Crystal; Space group; Functional; Atomic volume [Å3/atom]
orthorhombic Sr3ZnO4; Cmmm; MACE-MPA-0 (machine-learned potential); 16.1
rhombohedral TlYTe2; R3m; BLYP; 38.5